First-principles data

Formula  Space group  Case  Functional  Remark  Result
Ta-site Cu in amorphous Ta₃₉Al₁₄N₄₇  -  mean over sites  r2SCAN  not checked against measurements; a learned potential made the glass; some hops differ from the host atom's; sites were chosen for an easy hop of the host's atom  defect-pair binding energy with a neighbouring V_Ta (positive: attractive, negative: repulsive) -0.58 eV; vacancy-mechanism activation energy referenced to Ta self-diffusion, ΔEm − Eb with Eb positive for attraction -0.67 eV
Pd₂Al₃  P-3m1  isolated [10-10] nanowire with a diameter of 0.74 nm, made, 20 atoms per repeat, as Al12Pd8  PBEsol on rescaled r²SCAN geometries  this method missed its lab check on elements' work functions; partly reconstructed from the ideal cut; a lower structure may have been missed  Φ 4.38 eV
disilicon dinitride oxide (Si₂N₂O)  -  silicon recoil atom, sinoite structure, axes c < b < a, bonded to 3 N and 1 O, 200-atom cell at 0 K, kicked about 3° off [100], 59° from pointing at a bonded neighbour, on a line that passes 1.5 Å from the N atom 0.9 Å ahead, one trajectory after a recoil of 51.4 eV  r²SCAN molecular dynamics  -  closest approach between any oxygen atom and any silicon atom in the cell 1.25 Å; shortest Si-Si interatomic distance in the supercell during the trajectory 1.55 Å
amorphous In-Ga-Zn oxide (In:Ga:Zn = 1:4:1)  -  O atom (bonded to 3 Ga; 2.73 Å from the defect) at an O vacancy (charge +2; the missing O was bonded to 1 In and 3 Ga; nearest metals Ga at 2.1 Å, Ga at 2.2 Å, Ga at 2.3 Å, In at 2.5 Å and Ga at 3.1 Å)  r2SCAN  not checked against measurements; a learned potential made the glass; includes a lasting rearrangement of the glass; without the cell's charged background, about 0.2 eV higher per unit of positive charge; with the core hole its sign may differ  initial-state contribution to the O 1s binding energy shift from the average over O atoms in the defect-free film 0.89 eV; O 1s binding energy shift in the initial-state approximation, relative to the same atom without the defect 0.58 eV
wet-etch step in which HF in water breaks the Si-O bond of the SiO₂ cluster model Si(OH)₃-OSi(OH)₂F  -  3 further explicit waters, etchant at 1 mol/L, associative path  ωB97M-V/SMD//B3LYP-D4  this method missed its lab check; the change with temperature is unreliable  ΔG‡(80 °C, largest rise from reactants or any earlier minimum) 58.6 kJ/mol; per-bond log10 TST rate (rate in s⁻¹) for 1 M etchant at T = 80 °C 4.2
hydroxylated anatase TiO2(001), with 4.7 terminal OH per nm²  -  surface Ti atom (bonded to 5 O, and to N of the adsorbate; 1.6 Å below the adsorbate-free surface's top heavy atom) beside intact adsorbed 1,2,4-triazole, coverage 0.78 per nm²  r²SCAN on r²SCAN+rVV10 geometries  the real surface's full reconstruction is left out  Ti Bader charge (ground state) 2.33 e; QTAIM charge of Ti in the presence of the core hole, including the hole's charge 2.12 e
GaN(10-10) surface carrying 12.2 adsorbed chlorine atoms per nm², with no adsorbates beforehand  -  0.99 nm² cell  r²SCAN+rVV10  a rebuilt layer, which a real surface needn't reach  Bader charge before modification (mean), lifted surface Ga bonded to 2 added Cl 1.62 e; mean Bader charge on the modified surface, lifted Ga bonded to 2 added Cl 1.67 e; ⟨d(Ga–N)⟩ before modification (unbroken back bonds, lifted surface Ga bound to 2 added Cl) 1.883 Å; mean d(Ga–N) of intact back bonds after modification (lifted surface Ga bearing 2 added Cl) 1.943 Å
monoclinic hafnium oxide  -  Nb replacing Hf paired with Y replacing Hf, charge +1, spin 1/2, about C1 symmetry, nucleus: O with 1 Nb at 1.88 Å, 1 Hf at 2.20 Å and 1 Y at 2.23 Å, 2.88 Å from the atom with the most spin  r²SCAN on HSE06 geometries  -  ¹⁷O quadrupolar coupling constant CQ -0.65 MHz; net unpaired spin inside the atomic Voronoi polyhedron 0.026 electrons
4H-silicon carbide  P6₃mc  Sc replacing C, 4H polytype, hexagonal (h) C site, charge +3, 2 unpaired electrons, Sc relaxed off the site, like an interstitial beside a vacancy  HSE06  from a small supercell, whose images affect the defect strongly  Sc–Si distance for the 2nd to 3rd nearest Si atoms among the neighbors of Sc and of its initial site 2.42 Å; k_stretch(Sc–Si) for the 2nd–3rd nearest Si neighbouring Sc or its starting site 11.3 eV/Å²; scandium–silicon separation for the 4th to 5th nearest Si atoms in the combined coordination environment of Sc and its original site 2.46 Å; Sc–Si bond-stretching force constant (4th to 5th closest Si atoms among the neighbours of Sc and of its original site) 8.8 eV/Å²; 6th shortest Sc···Si contact distance among Si atoms adjacent to Sc or to its initial position 3.28 Å; Sc–Si stretching force constant for the 6th nearest Si among the neighbors of Sc and of its initial site -0.3 eV/Å²
AlN(0001) with OH (θ = 3/4) and H₂O (θ = 1/4) coadsorbed on separate top-layer Al atoms  -  surface O atom (bonded to Al, and to Si of the adsorbate; 0.1 Å above the adsorbate-free surface's top heavy atom) beside intact adsorbed SiCl4, coverage 1.00 per nm²  r²SCAN+rVV10  the slab has an unscreened polarization field; the surface is metastable, as it has a lower form; partly dissociated, with a bond stretched by over 18%; a bond of the surface opens  bonded O–Al distance 1.77 Å; O–Si bond length to the adsorbate 1.61 Å
reaction Al(CH3CH(CH2)CH3)(dmap)* → Al(dmap)* + CH3CH(CH2)CH3* on Al-terminated NiAl(100)  -  dmap: 1-dimethylamino-2-propoxide  optB88-vdW//rev-vdW-DF2  the same calculation in rev-vdW-DF2 missed its lab check; the saddle has no imaginary mode on a rigid slab  activation energy from the adsorbed reactant 0.60 eV
Mg substituting for Sc at the Σ11 (113)[1-10] symmetric tilt grain boundary in L12 Al3Sc  -  1.81 solute atoms per nm²  PBEsol + Landauer transport  the same calculation in r2SCAN missed its lab check on pure metals' clean boundaries; may not be converged  solute-induced increase in specific grain boundary resistance -0.13 fΩ m²; resistance-area product 1.58 fΩ m²; electron reflection coefficient R (mean) 47.6 %; area-normalised Landauer conductance, G/A 0.3014 ×10¹⁵ S/m²